Computed values

Q: What does HISS give for MoNi in P4/nmm, #129?
A: The volume is 12.8 Å³/atom.

Q: What does r2SCAN give for 2H-SiC in P6_3mc, #186 (uniaxial [1-100] strain of -1.2%)?
A: The mean transverse strain is 0.159 %.